First-principles data

transition-state theory on r²SCAN+rVV10 with PBEsol's prefactor gives a single W adatom on the Ru_0.75Al_0.25 top layer of Ru(0001) (remark: not checked against measurements; the slab's magnetism may be an artefact; the added element's arrangement is assumed) a rate per path of hopping in the easiest direction (25 °C) of 3.1e-15 s⁻¹, a rate per path of hopping in the easiest direction (100 °C) of 8.2e-10 s⁻¹, a rate per path of hopping in the easiest direction (250 °C) of 0.0013 s⁻¹ and a rate per path of hopping in the easiest direction (400 °C) of 3.4 s⁻¹. rev-vdW-DF2//r²SCAN+rVV10 predicts that the etch step (*Ge)(*Si)(*SiH)SiH + HCl(g) → (*Ge)(*SiH)SiHCl + *SiH (HCl breaking the Si-Si back bond; Ge in place of one of the site's Si neighbours) on (2×1) Si(100) with H on every dimer atom, one each (1.18 nm² cell) (remark: not checked against measurements; other bonds change too) has a reaction energy (from the separated reactants to the product) of -0.23 eV. HSE06 on r²SCAN geometries gives an O atom (bonded to 4 In and 1 Zn at 2.09 to 2.37 Å) in amorphous InGaZnO4 (cooled at 3 K/ps) (defect-free, quenched sample 7) (remark: such values missed their lab check; a learned potential made the glass; the sign means little, as η is near 1) a quadrupole coupling C_Q of ¹⁷O of 0.80 MHz. LAK + Boltzmann transport with a constant mean free path gives CaCuIn2 (space group Cmcm) (r2SCAN structure, axes a < c < b) (remark: the same calculation in r2SCAN missed its lab check) an ordinary weak-field Hall coefficient at 295 K (negative if electron-like) (field along a) of -3.15 ×10⁻¹⁰ m³/C, an ordinary weak-field Hall coefficient at 295 K (negative if electron-like) (field along b) of 2.97 ×10⁻¹⁰ m³/C, an ordinary weak-field Hall coefficient at 295 K (negative if electron-like) (field along c) of 2.44 ×10⁻¹⁰ m³/C and an ordinary weak-field Hall coefficient at 295 K (negative if electron-like) (averaged over directions) of 0.753 ×10⁻¹⁰ m³/C. r²SCAN on r²SCAN+rVV10 geometries gives the (21-30)-plane 180° domain wall of wz-Al0.167Ga0.833N (an IDB* with a kink every 2½ cells, whose step moves those kinks, one random arrangement of 216 sites) (remark: not checked against measurements) a wall energy of 372 mJ/m². DD-RSH-CAM gives As incorporated on the S sublattice in zinc-blende cadmium sulfide (remark: this method missed its lab check) a transition level above valence band (+3/+1) of 0.77 eV, a transition level below conduction band (+3/+1) of 1.91 eV, a transition level above valence band (+1/0) of 0.96 eV, a transition level below conduction band (+1/0) of 1.72 eV, a transition level above valence band (0/-1) of 1.38 eV and a transition level below conduction band (0/-1) of 1.30 eV. When CdS (P63mc) is measured, the defect level above the valence band is 750 meV (for As, acceptor). CCSD(T)//ωB97X-D3(BJ) gives the gas-phase dissociation SnEt2 → SnEt + C2H5 (remark: not checked against measurements) a bond dissociation energy at 0 K of 2.20 eV. ωB97M-V//ωB97X-D3(BJ) gives the gas-phase dissociation GeH3(OMe) → GeH3 + OCH3 (remark: not checked against measurements) a bond dissociation energy at 0 K of 3.63 eV. transition-state theory with Eckart tunneling on PW6B95-D3(BJ)//ωB97X-D3(BJ) gives W(CO)5 + SiH2Cl2 → WH(SiHCl2)(CO)5 (gas phase, oxidative addition) (remark: the same calculation in ωB97M-V missed its lab check on rates; overstated, as the saddle lies below the reactants; may be far slower at low pressure) a log10 of the rate constant in cm³ molecule⁻¹ s⁻¹ (100 °C, high-pressure limit) of -11.2, a log10 of the rate constant in cm³ molecule⁻¹ s⁻¹ (200 °C, high-pressure limit) of -12.0, a log10 of the rate constant in cm³ molecule⁻¹ s⁻¹ (300 °C, high-pressure limit) of -12.5 and a log10 of the rate constant in cm³ molecule⁻¹ s⁻¹ (400 °C, high-pressure limit) of -12.8. optB88-vdW//rev-vdW-DF2 predicts that N2* → 2 N* on Mo(111) (remark: not checked against measurements) has a reaction energy (each species adsorbed separately) of -1.78 eV. r²SCAN-D4//ωB97X-D3(BJ) gives gaseous Ta(NMe2)2 (name: bis(dimethylamido)tantalum) an electronic energy of the quartet relative to the doublet of 0.04 eV. ωB97M-V without VV10//ωB97X-D3(BJ) predicts that gaseous SiF2(OH) (name: difluoro(hydroxo)silicon) (remark: not checked against measurements) has a mean static electronic polarizability of 4.76 Å³. PBEsol gives wurtzite AlN with Mg on 8.33% of the cation sites and Si on 8.33% of the cation sites ((0001) film at -2% biaxial strain, one quasi-random Al40Mg4Si4N48 cell, single domain) (remark: the same calculation in r2SCAN+rVV10 missed its lab check) a piezoelectric constant d33,f of a clamped film (along its normal) of 3.09 pm/V. scalar-relativistic Hartree-Fock gives an isolated pair of neutral La atoms (lowest electronic state found, head-on collision, by centre-of-mass energy) (remark: not checked against measurements) a distance of closest approach (at 1000 eV) of 0.753 Å and a distance of closest approach (at 3000 eV) of 0.539 Å. ωB97X-D3(BJ) gives gaseous O2⁺ (doublet, cation of: oxygen) a O-O distance of 1.102 Å. r²SCAN + Kubo-Greenwood on PBEsol geometries gives randomly distributed substitutional P on Ir sites in iridium (space group Fm-3m) (12.0 per 100 lattice sites, atoms at rest, averaged over directions) (remark: not checked against measurements; spin-orbit coupling, which is left out, would probably raise it; many defects may have changed form on relaxing; not fully relaxed) a residual resistivity of 66.7 μΩ cm and a residual resistivity per defect concentration of 5.5 μΩ cm per % of sites. ωB97M-V with measured sublimation enthalpies and rev-vdW-DF2's formation energy of the solid predicts that the gas-to-solid reaction forming one WSi2(s) from W(CH3)6(g) and 8/3 Si3H8(g), with 6 SiH3CH3(g) and 5/3 H2(g) as by-products (remark: this method missed its lab check) has a reaction enthalpy at 298 K of -8.66 eV. r²SCAN with semicore states predicts that an O atom (bonded to 2 In and 1 Ga at 1.85 to 2.16 Å) in amorphous indium-gallium oxide (1:1 In:Ga) (defect-free, quenched sample 3) (remark: such values missed their lab check; a learned potential made the glass) has a quadrupole coupling C_Q of ¹⁷O of 3.93 MHz. rev-vdW-DF2 gives CH3NH* → CH3N* + H* on the Si-terminated NiSi2(111) surface (remark: this method missed its lab check) an activation barrier from the adsorbed reactant of 1.64 eV. r²SCAN + Boltzmann transport with a constant mean free path predicts that LiAu3Sn4 (space group P6_3mc) (r2SCAN structure) (remark: not checked against measurements) has a transverse orbital magnetoresistance Δρ/ρ (averaged over three axes, with field times mean free path at 100 T nm) of 1.9 %, a transverse orbital magnetoresistance Δρ/ρ (averaged over three axes, with field times mean free path at 1000 T nm) of 43 %, a longitudinal orbital magnetoresistance Δρ/ρ (averaged over three axes, with field times mean free path at 100 T nm) of 0.63 % and a longitudinal orbital magnetoresistance Δρ/ρ (averaged over three axes, with field times mean free path at 1000 T nm) of 9.1 %. r²SCAN on r²SCAN+rVV10 geometries gives one Ar atom in SiN:H (amorphous, H content 20 at.%, model Si44N62H26) (at one cell's bottleneck, in a ring of 7 Si and 7 N atoms, centred 1.72 Å from the nearest atom of the undisturbed glass, closest contact Ar to H 2.33 Å) (remark: not checked against measurements; the glass is a bond-switching model; bonds of the glass change) a barrier to permeation (highest point of the easiest path through the glass, relative to the free gas) of 3.48 eV and a barrier to diffusion (highest point of the easiest path through the glass, relative to the lowest site) of 2.80 eV. PBE0-D3(BJ) on r²SCAN+rVV10 geometries predicts that the reaction Hf-O + NH3 → Hf-NH2 + H-O of one molecule with one Hf-O bond in a-HfO2 (at one 3.55 Å bond picked for a low transition state, with the attacked Hf bonded to 6 O, and the leaving O to 3 Hf at angles of 85°, 95° and 126° to the bond) (remark: a learned potential made the glass) has a calculated gap of the cell at Γ (before the molecule comes) of 6.45 eV and a calculated gap of the cell at Γ (with the molecule beside it, before it reacts) of 6.45 eV. transition-state theory on r²SCAN+rVV10 gives the reaction N-SiCl3* + N2H4 → N-SiCl2(NHNH2)* + HCl (co-reactant's ligand exchange; following N-H* + SiCl4 → N-SiCl3* + HCl; the grafted Si is bonded to one NH of the surface) on β-Si3N4(0001) surface with 6.0 NH2/nm² and 6.0 NH/nm² (1.50 nm² cell) (remark: this method missed its lab check on barriers; the products lie above the transition state) a log10 of the rate of crossing the barrier in s⁻¹ (from the gas at 1 Torr, per free site, 100 °C) of -0.6, a log10 of the rate of crossing the barrier in s⁻¹ (from the gas at 1 Torr, per free site, 200 °C) of -0.3, a log10 of the rate of crossing the barrier in s⁻¹ (from the gas at 1 Torr, per free site, 300 °C) of -0.1, a log10 of the rate of crossing the barrier in s⁻¹ (from the gas at 1 Torr, per free site, 400 °C) of 0.1, a log10 of the rate constant of crossing the barrier in s⁻¹ (from the adsorbed state, 100 °C) of 4.3 and a log10 of the rate constant of crossing the barrier in s⁻¹ (from the adsorbed state, 200 °C) of 6.2. transition-state theory with Eckart tunneling on r²SCAN-D4//ωB97X-D3(BJ) predicts that the homogeneous gas reaction MoO2Cl2 + BH3 → MoH(O)(BH2O)Cl2 (addition route) (remark: not checked against measurements; in ωB97M-V at 300 °C it's limited by collisions, so only an upper bound; overstated, as the saddle lies below the reactants; may be far slower at low pressure) has a log10 of the rate constant in cm³ molecule⁻¹ s⁻¹ (100 °C, high-pressure limit) of -9.2, a log10 of the rate constant in cm³ molecule⁻¹ s⁻¹ (200 °C, high-pressure limit) of -9.2, a log10 of the rate constant in cm³ molecule⁻¹ s⁻¹ (300 °C, high-pressure limit) of -9.2 and a log10 of the rate constant in cm³ molecule⁻¹ s⁻¹ (400 °C, high-pressure limit) of -9.4. r²SCAN ΔSCF predicts that an O atom (neighbours Zn at 1.94 Å (which has 5 O), Zn at 2.02 Å (4 O), In at 2.08 Å (5 O), Zn at 2.19 Å (4 O); 2.21 Å from the defect) at an O vacancy holding one H (charge -1; as H on metal; the missing O was bonded to 1 In and 3 Zn; nearest metals Ga at 1.5 Å, In at 1.8 Å, Zn at 2.5 Å, Zn at 2.6 Å and Zn at 3.3 Å) in In-Ga-Zn oxide (amorphous, 1:1:4 metal atomic ratio) (remark: not checked against measurements; a learned potential made the glass; metals trap two of the electrons, and in HSE06 such forms are almost never as stable as charge +1; without the cell's charged background, about 0.2 eV higher per unit of positive charge) has a core-level O 1s binding-energy shift (relative to its element's mean in the defect-free film) of -1.39 eV. HSE06 predicts that V_O defect in the interface region of a-HfO2 on a-InGaZnO4 (6.3 Å into the amorphous InGaZnO4 from interface 1, at a site bonded to 2 Ga + 1 In) (remark: one site in one model; one charge is only metastable; the glass itself may hold the carrier; a nearby site is lower; a lower state of another sort isn't counted; not converged with the cell's size; a lower structure may be missing; this method missed its lab check; includes rebonding) has a vertical level above valence band of amorphous InGaZnO4 (charge +1 to +2) of 0.71 eV, a relaxation energy after the vertical transition (charge +1 to +2) of 2.50 eV and a mass-weighted displacement ΔQ between the charge states (+2/+1) of 26.9 amu^½ Å. r²SCAN-D4//ωB97X-D3(BJ) predicts that the gas-phase dissociation nOctSH → CH3CH2CH2CH2CH2CH2CH2CH2 + SH (parent molecule: 1-octanethiol) (remark: not checked against measurements) has a bond dissociation energy at 0 K of 2.91 eV. harmonic transition-state theory on r²SCAN+rVV10//rev-vdW-DF2 gives COOH(a) → CO(a) + OH(a) on the tungsten (110) surface (remark: the same calculation in rev-vdW-DF2 missed its lab check on barriers) a log10 of the forward rate constant in s⁻¹ (200 °C) of 8.7, a log10 of the forward rate constant in s⁻¹ (300 °C) of 9.5, a log10 of the forward rate constant in s⁻¹ (400 °C) of 10.0 and a log10 of the backward rate constant in s⁻¹ (300 °C, per site at unit coverages) of -2.2. transition-state theory on optB88-vdW//r²SCAN+rVV10 (no better than guessing on published processes) gives the initial uptake of tricarbonyl(trimethylenemethane)ruthenium after the inhibitor (dimethylamino)trimethylsilane (100 Pa; a layer with a one-molecule gap in each cell wherever it stays, which leaves NiSi(010) with none) on bare NiSi(010), in the setting Pnma, whose b is the shortest axis versus amorphous SiO2 with 4.1 OH per nm² (precursor at 10 Pa) (remark: r2SCAN+rVV10 missed its lab check on sticking probabilities; first steps on ideal surfaces, not a film's selectivity; one patch of a glass that a learned potential made; the limits are for a further step that takes 1 s or no time; the reference surface relaxed to a lower form; the slab has a lower form; this approach missed its lab check on selectivity; uptake on NiSi(010) may be too high; uptake on SiO2 is rough) a lower limit of log10 of the uptake rate on NiSi(010) over that on SiO2 (250 °C) of 10.8 and a upper limit of log10 of the uptake rate on NiSi(010) over that on SiO2 (250 °C) of 15.8. HISS gives non-defect Zn-O bond near the interface of a-InGaZn4O7 covered by a-Al2O3 (0.2 Å into the amorphous Al2O3 from interface 1, total charge 0, reaction: among the atoms of Zn-O + HF, a step that breaks Zn-O, O-H, O-Al, Al-O, Al-O, Al-O, Al-O and F-H and forms Ga-O, O-Al, O-Al, O-Al, Al-O, Al-F, Al-O, Al-O, Al-O, Al-F, Al-O and O-H) (remark: one path at one site in one model; an end point may not be fully relaxed; may include a change elsewhere in the stack; the products have a lower arrangement; not checked against measurements) an energy of the final state relative to the neutral site alone and HF in the gas of -0.33 eV. r2SCAN gives layered hexagonal Al0.75Sc0.25N alloyed with B (8.33% of the cation sublattice), flat layers imposed (clamped to the wurtzite phase's (0001) plane at +1% biaxial strain, one quasi-random Al32Sc12B4N48 cell) (remark: not checked against measurements) an energy relative to the wurtzite film of 182.2 meV per formula unit. B2GP-PLYP-D3(BJ)//ωB97X-D3(BJ) gives the reaction SOF3(g) + e⁻ → SOF2⁻(g) + F(g) (remark: not checked against measurements) a thermochemical threshold energy at 0 K of -0.32 eV.